crystal	case	theory	remark	result
amorphous In-Ga-Zn oxide (In:Ga:Zn = 3:2:1)	In atom (bonded to 5 O; 3.22 Å from the defect) at an O vacancy (charge +2; the missing O was bonded to 4 In; nearest metals In at 2.3 Å, In at 2.5 Å, In at 2.6 Å, In at 2.9 Å and In at 3.2 Å)	r²SCAN	not checked against measurements; a learned potential made the glass; without the cell's charged background, about 0.2 eV higher per unit of positive charge; with the core hole its sign may differ	initial-state In 1s core-level binding energy shift relative to the In average in the defect-free film -0.06 eV; initial-state ΔBE(In 1s) vs. the same atom without the defect 0.07 eV
amorphous In-Ga mixed oxide with a molar In-to-Ga ratio of 3:1	In atom (bonded to 5 O; to 6 O without the defect; 3.77 Å from the defect) at an O vacancy holding one H (charge +1; as H on metal; the missing O was bonded to 4 In; nearest metals In at 1.9 Å, In at 2.3 Å, In at 2.6 Å, In at 2.8 Å and In at 3.3 Å)	r²SCAN	not checked against measurements; a learned potential made the glass; without the cell's charged background, about 0.2 eV higher per unit of positive charge; with the core hole its sign may differ	initial-state In 1s core-level binding energy shift relative to the In average in the defect-free film -0.10 eV; initial-state ΔBE(In 1s) vs. the same atom without the defect -0.02 eV
amorphous InGaZnO4 quenched at 3 K/ps	In atom (bonded to 5 O and 1 H; to 6 O without the defect; 2.17 Å from the defect) at an O vacancy holding one H (charge +1; as H on metal; the missing O was bonded to 1 In, 1 Ga and 1 Zn; nearest metals Ga at 1.9 Å, Zn at 1.9 Å, In at 2.2 Å, Ga at 3.5 Å and Ga at 3.5 Å)	r²SCAN	not checked against measurements; a learned potential made the glass; without the cell's charged background, about 0.2 eV higher per unit of positive charge; with the core hole its sign may differ	initial-state In 1s core-level binding energy shift relative to the In average in the defect-free film 0.56 eV; initial-state ΔBE(In 1s) vs. the same atom without the defect 0.44 eV
amorphous In-Ga-Zn oxide (In:Ga:Zn = 10:1:1)	In atom (bonded to 6 O; 2.81 Å from the defect) at interstitial H (charge +1; as a hydroxyl; nearest metals In at 2.8 Å, In at 2.9 Å, In at 2.9 Å, In at 3.0 Å and In at 3.0 Å)	r²SCAN	not checked against measurements; a learned potential made the glass; includes a lasting rearrangement of the glass; without the cell's charged background, about 0.2 eV higher per unit of positive charge; with the core hole its sign may differ	initial-state In 1s core-level binding energy shift relative to the In average in the defect-free film -0.02 eV; initial-state ΔBE(In 1s) vs. the same atom without the defect 0.07 eV
non-crystalline In–Ga–Zn oxide with [In]:[Ga]:[Zn] = 3:1:2	In atom (bonded to 5 O; 3.86 Å from the defect) at an O vacancy with one H 2.0 Å away (charge -1; as H on metal; the missing O was bonded to 3 In; the metals nearest to the vacant site are In at 1.7 Å, In at 1.7 Å, In at 2.2 Å, Ga at 3.6 Å and Ga at 3.6 Å)	r²SCAN	not checked against measurements; a learned potential made the glass; metals trap two of the electrons, and in HSE06 such forms are almost never as stable as charge +1; without the cell's charged background, about 0.2 eV higher per unit of positive charge; with the core hole its sign may differ	initial-state In 1s core-level binding energy shift relative to the In average in the defect-free film -0.29 eV; initial-state ΔBE(In 1s) vs. the same atom without the defect 0.01 eV
amorphous In-Zn mixed oxide with a molar In-to-Zn ratio of 1:2	In atom (with a share of the trapped electrons; neighbours O at 2.16, 2.21, 2.24 and 2.25 Å; nearest metal Zn at 2.88 Å; 3.12 Å from the defect) at interstitial H (charge -1; as a hydroxyl; nearest metals Zn at 2.4 Å, Zn at 2.4 Å, In at 2.6 Å, In at 2.7 Å and Zn at 2.7 Å)	r²SCAN	not checked against measurements; a learned potential made the glass; it may ionize in a larger cell; metals trap two of the electrons, and in HSE06 such forms are almost never as stable as charge +1; includes a lasting rearrangement of the glass; without the cell's charged background, about 0.2 eV higher per unit of positive charge; with the core hole its sign may differ	initial-state In 1s core-level binding energy shift relative to the In average in the defect-free film 0.27 eV; initial-state ΔBE(In 1s) vs. the same atom without the defect 0.13 eV
non-crystalline In–Ga–Zn oxide with [In]:[Ga]:[Zn] = 1:2:1	In atom (neighbours O at 2.08, 2.15, 2.19, 2.42 and 2.61 Å; H at 1.75 Å; nearest metal Ga at 2.99 Å; 1.75 Å from the defect) at interstitial H (charge -1; as H on metal; nearest metals In at 1.7 Å, Ga at 1.8 Å, Ga at 2.5 Å, Zn at 3.1 Å and Ga at 3.4 Å)	r²SCAN	not checked against measurements; a learned potential made the glass; usually not the lowest form at this charge; includes a lasting rearrangement of the glass; without the cell's charged background, about 0.2 eV higher per unit of positive charge; with the core hole its sign may differ	initial-state In 1s core-level binding energy shift relative to the In average in the defect-free film 0.58 eV; initial-state ΔBE(In 1s) vs. the same atom without the defect 0.12 eV
amorphous In-Ga-Zn oxide (In:Ga:Zn = 1:3:2)	In atom (bonded to 4 O; 3.80 Å from the defect) at interstitial H (charge -1; as a hydroxyl; nearest metals Ga at 2.3 Å, Zn at 2.5 Å, Zn at 3.0 Å, In at 3.2 Å and Zn at 3.4 Å)	r²SCAN	not checked against measurements; a learned potential made the glass; metals trap two of the electrons, and in HSE06 such forms are almost never as stable as charge +1; without the cell's charged background, about 0.2 eV higher per unit of positive charge; with the core hole its sign may differ	initial-state In 1s core-level binding energy shift relative to the In average in the defect-free film 0.10 eV; initial-state ΔBE(In 1s) vs. the same atom without the defect 0.12 eV
glassy In2O3	In atom (neighbours O at 2.14, 2.20, 2.20, 2.34 and 2.41 Å; H at 1.79 Å; nearest metal In at 3.18 Å; 1.79 Å from the defect) at an O vacancy holding two H (charge 0; as two H on metals; the missing O was bonded to 3 In; nearest metals In at 2.2 Å, In at 2.3 Å, In at 2.4 Å, In at 3.2 Å and In at 3.2 Å)	r²SCAN	not checked against measurements; a learned potential made the glass; with the core hole its sign may differ	initial-state In 1s core-level binding energy shift relative to the In average in the defect-free film 0.26 eV; initial-state ΔBE(In 1s) vs. the same atom without the defect 0.01 eV
amorphous In-Ga mixed oxide with a molar In-to-Ga ratio of 1:2	In atom (neighbours O at 2.09, 2.10, 2.14, 2.18, 2.26 and 2.36 Å; nearest metal Ga at 2.92 Å), defect-free, melt-quenched sample 8	r²SCAN	not checked against measurements; a learned potential made the glass	initial-state In 1s core-level binding energy shift relative to the In average in the defect-free film -0.36 eV
non-crystalline In–Ga–Zn oxide with [In]:[Ga]:[Zn] = 1:3:6	In atom (bonded to 6 O; 3.86 Å from the defect) at an O vacancy (charge 0; the missing O was bonded to 1 Ga and 3 Zn; nearest metals Zn at 1.7 Å, Zn at 1.7 Å, Zn at 1.9 Å, Ga at 2.1 Å and Ga at 3.3 Å)	r²SCAN	not checked against measurements; a learned potential made the glass; with the core hole its sign may differ	initial-state In 1s core-level binding energy shift relative to the In average in the defect-free film 0.02 eV; initial-state ΔBE(In 1s) vs. the same atom without the defect 0.31 eV
amorphous In-Ga-Zn oxide (In:Ga:Zn = 4:2:3)	In atom (bonded to 5 O; 3.07 Å from the defect) at an O vacancy with one H 2.8 Å away (charge -1; as H on metal; the missing O was bonded to 3 In; the metals nearest to the vacant site are In at 1.9 Å, In at 2.0 Å, In at 2.5 Å, In at 3.1 Å and In at 3.2 Å)	r²SCAN	not checked against measurements; a learned potential made the glass; metals trap two of the electrons, and in HSE06 such forms are almost never as stable as charge +1; without the cell's charged background, about 0.2 eV higher per unit of positive charge; with the core hole its sign may differ	initial-state In 1s core-level binding energy shift relative to the In average in the defect-free film -0.26 eV; initial-state ΔBE(In 1s) vs. the same atom without the defect 0.07 eV
non-crystalline In–Ga–Zn oxide with [In]:[Ga]:[Zn] = 1:4:1	In atom (neighbours O at 2.10, 2.14, 2.14 and 2.18 Å; H at 1.90 Å; nearest metal Ga at 3.20 Å; 1.9 Å from the defect) at interstitial H (charge -1; as H on metal; nearest metals In at 1.9 Å, In at 2.1 Å, Ga at 2.8 Å, In at 3.0 Å and Ga at 3.0 Å)	r²SCAN	not checked against measurements; a learned potential made the glass; usually not the lowest form at this charge; without the cell's charged background, about 0.2 eV higher per unit of positive charge; with the core hole its sign may differ	initial-state In 1s core-level binding energy shift relative to the In average in the defect-free film 0.34 eV; initial-state ΔBE(In 1s) vs. the same atom without the defect -0.34 eV
amorphous In-Zn mixed oxide with a molar In-to-Zn ratio of 5:1	In atom (bonded to 6 O; 3.59 Å from the defect) at an O vacancy holding one H (charge -1; as H on metal; the missing O was bonded to 4 In; nearest metals In at 1.7 Å, In at 2.4 Å, In at 2.4 Å, In at 2.8 Å and Zn at 3.4 Å)	r²SCAN	not checked against measurements; a learned potential made the glass; metals trap two of the electrons, and in HSE06 such forms are almost never as stable as charge +1; without the cell's charged background, about 0.2 eV higher per unit of positive charge; with the core hole its sign may differ	initial-state In 1s core-level binding energy shift relative to the In average in the defect-free film -0.15 eV; initial-state ΔBE(In 1s) vs. the same atom without the defect -0.02 eV
amorphous In-Zn mixed oxide with a molar In-to-Zn ratio of 1:5	In atom (bonded to 5 O; 2.98 Å from the defect) at an O vacancy holding two H (charge +2; as one H on metal and a hydroxyl; the missing O was bonded to 4 Zn; nearest metals Zn at 1.7 Å, Zn at 2.0 Å, Zn at 2.2 Å, Zn at 2.6 Å and In at 3.1 Å)	r²SCAN	not checked against measurements; a learned potential made the glass; includes a lasting rearrangement of the glass; without the cell's charged background, about 0.2 eV higher per unit of positive charge; with the core hole its sign may differ	initial-state In 1s core-level binding energy shift relative to the In average in the defect-free film 0.03 eV; initial-state ΔBE(In 1s) vs. the same atom without the defect -0.12 eV
non-crystalline In–Ga–Zn oxide with [In]:[Ga]:[Zn] = 2:1:1	In atom (with a share of the trapped electrons; neighbours O at 2.13, 2.18, 2.23 and 2.28 Å; H at 2.10 Å; nearest metal In at 3.02 Å; 1.98 Å from the defect) at an O vacancy holding one H (charge -1; as H on metal; the missing O was bonded to 2 In and 1 Ga; nearest metals In at 2.0 Å, In at 2.1 Å, Ga at 2.1 Å, Zn at 2.7 Å and Zn at 3.2 Å)	r²SCAN	not checked against measurements; a learned potential made the glass; it may ionize in a larger cell; metals trap two of the electrons, and in HSE06 such forms are almost never as stable as charge +1; without the cell's charged background, about 0.2 eV higher per unit of positive charge; with the core hole its sign may differ	initial-state In 1s core-level binding energy shift relative to the In average in the defect-free film 0.43 eV; initial-state ΔBE(In 1s) vs. the same atom without the defect 0.15 eV
amorphous In-Zn mixed oxide with a molar In-to-Zn ratio of 2:1	In atom (bonded to 6 O; 4.00 Å from the defect) at interstitial H (charge +1; as a hydroxyl; nearest metals Zn at 2.4 Å, In at 2.5 Å, In at 2.6 Å, In at 2.7 Å and Zn at 2.8 Å)	r²SCAN	not checked against measurements; a learned potential made the glass; without the cell's charged background, about 0.2 eV higher per unit of positive charge; with the core hole its sign may differ	initial-state In 1s core-level binding energy shift relative to the In average in the defect-free film 0.05 eV; initial-state ΔBE(In 1s) vs. the same atom without the defect 0.11 eV
amorphous In-Zn mixed oxide with a molar In-to-Zn ratio of 1:3	In atom (bonded to 5 O; 3.82 Å from the defect) at an O vacancy (charge +2; the missing O was bonded to 3 In and 1 Zn; nearest metals In at 2.0 Å, Zn at 2.3 Å, In at 2.4 Å, In at 2.7 Å and In at 3.5 Å)	r²SCAN	not checked against measurements; a learned potential made the glass; includes a lasting rearrangement of the glass; without the cell's charged background, about 0.2 eV higher per unit of positive charge; with the core hole its sign may differ	initial-state In 1s core-level binding energy shift relative to the In average in the defect-free film 0.14 eV; initial-state ΔBE(In 1s) vs. the same atom without the defect 0.28 eV
non-crystalline In–Ga–Zn oxide with [In]:[Ga]:[Zn] = 1:1:2	In atom (with a share of the trapped electrons; neighbours O at 2.11 and 2.16 Å; nearest metal Ga at 3.18 Å; 2.97 Å from the defect) at interstitial H (charge -1; as a hydroxyl; nearest metals Ga at 2.3 Å, Zn at 2.4 Å, In at 3.0 Å, Ga at 3.1 Å and In at 3.1 Å)	r²SCAN	not checked against measurements; a learned potential made the glass; it may ionize in a larger cell; metals trap two of the electrons, and in HSE06 such forms are almost never as stable as charge +1; without the cell's charged background, about 0.2 eV higher per unit of positive charge; with the core hole its sign may differ	initial-state In 1s core-level binding energy shift relative to the In average in the defect-free film -0.17 eV; initial-state ΔBE(In 1s) vs. the same atom without the defect -0.12 eV
amorphous In-Ga oxide (In:Ga = 2:1)	In atom (bonded to 6 O; 3.16 Å from the defect) at interstitial H (charge -1; as H on metal; nearest metals In at 1.9 Å, In at 1.9 Å, Ga at 2.6 Å, In at 3.2 Å and Ga at 3.3 Å)	r²SCAN	not checked against measurements; a learned potential made the glass; usually not the lowest form at this charge; includes a lasting rearrangement of the glass; without the cell's charged background, about 0.2 eV higher per unit of positive charge; with the core hole its sign may differ	initial-state In 1s core-level binding energy shift relative to the In average in the defect-free film -0.44 eV; initial-state ΔBE(In 1s) vs. the same atom without the defect -0.66 eV
amorphous In-Ga-Zn oxide (In:Ga:Zn = 2:3:1)	In atom (bonded to 6 O; 3.92 Å from the defect) at an O vacancy holding one H (charge +1; as H on metal; the missing O was bonded to 3 In and 1 Ga; nearest metals In at 2.3 Å, In at 2.4 Å, Ga at 2.4 Å, In at 2.5 Å and Ga at 2.8 Å)	r²SCAN	not checked against measurements; a learned potential made the glass; without the cell's charged background, about 0.2 eV higher per unit of positive charge; with the core hole its sign may differ	initial-state In 1s core-level binding energy shift relative to the In average in the defect-free film -0.07 eV; initial-state ΔBE(In 1s) vs. the same atom without the defect -0.11 eV
amorphous In-Zn oxide (In:Zn = 1:1)	In atom (bonded to 5 O; 3.03 Å from the defect) at an O vacancy holding two H (charge +2; as one H on metal and a hydroxyl; the missing O was bonded to 3 In; nearest metals In at 1.9 Å, In at 2.3 Å, In at 2.7 Å, Zn at 3.3 Å and Zn at 3.4 Å)	r²SCAN	not checked against measurements; a learned potential made the glass; includes a lasting rearrangement of the glass; without the cell's charged background, about 0.2 eV higher per unit of positive charge; with the core hole its sign may differ	initial-state In 1s core-level binding energy shift relative to the In average in the defect-free film 0.36 eV; initial-state ΔBE(In 1s) vs. the same atom without the defect 0.05 eV
amorphous In-Ga-Zn oxide (In:Ga:Zn = 3:1:1)	In atom (bonded to 6 O; to 5 O without the defect; 2.77 Å from the defect) at interstitial H (charge -1; as a hydroxyl; nearest metals Ga at 2.6 Å, Ga at 2.7 Å, In at 2.7 Å, In at 2.8 Å and In at 3.2 Å)	r²SCAN	not checked against measurements; a learned potential made the glass; metals trap two of the electrons, and in HSE06 such forms are almost never as stable as charge +1; without the cell's charged background, about 0.2 eV higher per unit of positive charge; with the core hole its sign may differ	initial-state In 1s core-level binding energy shift relative to the In average in the defect-free film -0.10 eV; initial-state ΔBE(In 1s) vs. the same atom without the defect -0.48 eV
non-crystalline In–Ga–Zn oxide with [In]:[Ga]:[Zn] = 4:1:1	In atom (bonded to 6 O; 3.72 Å from the defect) at interstitial H (charge -1; as H on metal; nearest metals Ga at 1.6 Å, In at 2.8 Å, In at 3.1 Å, In at 3.3 Å and Ga at 3.3 Å)	r²SCAN	not checked against measurements; a learned potential made the glass; usually not the lowest form at this charge; without the cell's charged background, about 0.2 eV higher per unit of positive charge; with the core hole its sign may differ	initial-state In 1s core-level binding energy shift relative to the In average in the defect-free film -0.14 eV; initial-state ΔBE(In 1s) vs. the same atom without the defect -0.04 eV
amorphous In-Ga-Zn oxide (In:Ga:Zn = 5:1:6)	In atom (bonded to 5 O and 1 H; to 5 O without the defect; 2.19 Å from the defect) at an O vacancy holding one H (charge -1; as H on metal; the missing O was bonded to 3 In and 1 Ga; nearest metals In at 2.2 Å, In at 2.6 Å, Ga at 2.7 Å, In at 2.8 Å and In at 3.3 Å)	r²SCAN	not checked against measurements; a learned potential made the glass; it may ionize in a larger cell; metals trap two of the electrons, and in HSE06 such forms are almost never as stable as charge +1; without the cell's charged background, about 0.2 eV higher per unit of positive charge; with the core hole its sign may differ	initial-state In 1s core-level binding energy shift relative to the In average in the defect-free film -0.24 eV; initial-state ΔBE(In 1s) vs. the same atom without the defect -0.09 eV